First-principles data

Task: estimate the GGA-PBE result for Ta at the Nb position in TiNbSi₂ (Immm) (site fraction 1/8).
Answer: density of states within about 0.4 eV of the Fermi level 0.516 states/eV per atom

Task: estimate the PBE+D3(BJ) result for As at the S position in TaMoS₂Se₂ (P-6m2) (site fraction 1/8).
Answer: density of states within about 0.4 eV of the Fermi level 0.452 states/eV per atom